DFT results

Task: estimate the r²SCAN result for the Ti-Mo-In compound Ti2MoIn (P4/mmm).
Answer: ε″ (interband, 0.5 eV) 35, ε″ (interband, 0.75 eV) 24, ε″ (interband, 1 eV) 26, ε″ (interband, 1.25 eV) 25, ε″ (interband, 1.5 eV) 24 and ε″ (interband, 2 eV) 28

Q: What does r²SCAN give for the Ca-Ni-Ga compound Ca2Ni2Ga3 (C2/m)?
A: The ε″ (interband, 0.5 eV) is 48, the ε″ (interband, 0.75 eV) is 46, the ε″ (interband, 1 eV) is 23, the ε″ (interband, 1.25 eV) is 19, the ε″ (interband, 1.5 eV) is 18 and the ε″ (interband, 2 eV) is 15.

Q: What does r²SCAN give for the La-Au-In compound LaAu2In2 (P4/nmm)?
A: The ε″ (interband, 0.5 eV) is 59, the ε″ (interband, 0.75 eV) is 33, the ε″ (interband, 1 eV) is 26, the ε″ (interband, 1.25 eV) is 18, the ε″ (interband, 1.5 eV) is 21 and the ε″ (interband, 2 eV) is 14.

Task: estimate the r²SCAN result for InGa2Ge2 (indium gallium germanide) (I4/mmm).
Answer: ε″ (interband, 3 eV) 21 and ε″ (interband, 5 eV) 4.1

Q: What does r²SCAN give for Y3ZnGa3Sn2 (P-62m)?
A: The ε″ (interband, 3 eV) is 21 and the ε″ (interband, 5 eV) is 5.9.

Q: What does r²SCAN give for the La-Ga-Al compound La2Ga3Al (Fmmm)?
A: The ε″ (interband, 0.5 eV) is 9.8, the ε″ (interband, 0.75 eV) is 11, the ε″ (interband, 1 eV) is 13, the ε″ (interband, 1.25 eV) is 17, the ε″ (interband, 1.5 eV) is 28 and the ε″ (interband, 2 eV) is 14.

Q: What does r²SCAN give for the Ta-Ni-Ga compound TaNi9Ga2 (P4/mmm)?
A: The ε″ (interband, 3 eV) is 15 and the ε″ (interband, 5 eV) is 7.9.

Q: What does r²SCAN give for the Ru-Cu-Zn compound RuCuZn3 (Cmcm)?
A: The ε″ (interband, 0.5 eV) is 64, the ε″ (interband, 0.75 eV) is 49, the ε″ (interband, 1 eV) is 34, the ε″ (interband, 1.25 eV) is 24, the ε″ (interband, 1.5 eV) is 21 and the ε″ (interband, 2 eV) is 17.

Q: What does r²SCAN give for the Ga-Al compound GaAl2 (Fddd)?
A: The ε″ (interband, 0.5 eV) is 170, the ε″ (interband, 0.75 eV) is 110, the ε″ (interband, 1 eV) is 65, the ε″ (interband, 1.25 eV) is 69, the ε″ (interband, 1.5 eV) is 49 and the ε″ (interband, 2 eV) is 22.

Task: estimate the r²SCAN result for the Hf-Pd-Pt compound Hf2PdPt9 (P4/mmm).
Answer: ε″ (interband, 3 eV) 17 and ε″ (interband, 5 eV) 11

Task: estimate the r²SCAN result for Au8Sn2Si (gold tin silicide) (C2/m).
Answer: ε″ (interband, 3 eV) 8.7 and ε″ (interband, 5 eV) 5.4

Task: estimate the r²SCAN result for the Mn-Ni-Ru-Zn compound MnNiRuZn (P4mm).
Answer: ε″ (interband, 0.5 eV) 54, ε″ (interband, 0.75 eV) 41, ε″ (interband, 1 eV) 35, ε″ (interband, 1.25 eV) 28, ε″ (interband, 1.5 eV) 33 and ε″ (interband, 2 eV) 30

Task: estimate the r2SCAN+rVV10 result for GaGeSb (R-3m).
Answer: ε″ (interband, 0.5 eV) 1.1, ε″ (interband, 0.75 eV) 3.3, ε″ (interband, 1 eV) 2.3, ε″ (interband, 1.25 eV) 2.3, ε″ (interband, 1.5 eV) 3.9 and ε″ (interband, 2 eV) 9.7

Q: What does r²SCAN give for the Y-Au-Zn-Ga compound YAu2ZnGa2 (P-3m1)?
A: The ε″ (interband, 0.5 eV) is 57, the ε″ (interband, 0.75 eV) is 40, the ε″ (interband, 1 eV) is 27, the ε″ (interband, 1.25 eV) is 29, the ε″ (interband, 1.5 eV) is 26 and the ε″ (interband, 2 eV) is 14.

Task: estimate the r2SCAN+rVV10 result for Ti3Te2 (titanium telluride) (I4/mmm).
Answer: ε″ (interband, 3 eV) 16 and ε″ (interband, 5 eV) 8.0

Task: estimate the r²SCAN result for the Mg-V-Fe compound MgVFe4 (F-43m).
Answer: ε″ (interband, 3 eV) 16 and ε″ (interband, 5 eV) 6.0

Task: estimate the r²SCAN result for the Mg-Ag-In compound MgAgIn2 (I4/mmm).
Answer: ε″ (interband, 3 eV) 6.1 and ε″ (interband, 5 eV) 1.7

Q: What does r²SCAN give for the Sc-Ru-Ag compound Sc2RuAg (Fm-3m)?
A: The ε″ (interband, 3 eV) is 12 and the ε″ (interband, 5 eV) is 8.7.

Q: What does r²SCAN give for LaRhSi (P213)?
A: The ε″ (interband, 0.5 eV) is 44, the ε″ (interband, 0.75 eV) is 32, the ε″ (interband, 1 eV) is 31, the ε″ (interband, 1.25 eV) is 36, the ε″ (interband, 1.5 eV) is 32 and the ε″ (interband, 2 eV) is 21.

Q: What does r²SCAN give for NaEuS2 (sodium europium sulfide) (R-3m)?
A: The ε″ (interband, 3 eV) is 0.59 and the ε″ (interband, 5 eV) is 4.1.

Task: estimate the r²SCAN result for Ba2Au6GaGe (Immm).
Answer: ε″ (interband, 0.5 eV) 50, ε″ (interband, 0.75 eV) 42, ε″ (interband, 1 eV) 30, ε″ (interband, 1.25 eV) 17, ε″ (interband, 1.5 eV) 15 and ε″ (interband, 2 eV) 11

Q: What does r²SCAN give for the Rh-Pt-Au-In compound RhPtAuIn (Pmmm)?
A: The ε″ (interband, 3 eV) is 13 and the ε″ (interband, 5 eV) is 6.7.

Task: estimate the r²SCAN result for Sr2Pt6SnSi (strontium platinum tin silicide) (C2/m).
Answer: ε″ (interband, 0.5 eV) 45, ε″ (interband, 0.75 eV) 40, ε″ (interband, 1 eV) 33, ε″ (interband, 1.25 eV) 25, ε″ (interband, 1.5 eV) 21 and ε″ (interband, 2 eV) 18

Q: What does r²SCAN give for Sr2NiAgN (P4/mmm)?
A: The ε″ (interband, 0.5 eV) is 26, the ε″ (interband, 0.75 eV) is 14, the ε″ (interband, 1 eV) is 11, the ε″ (interband, 1.25 eV) is 11, the ε″ (interband, 1.5 eV) is 11 and the ε″ (interband, 2 eV) is 9.7.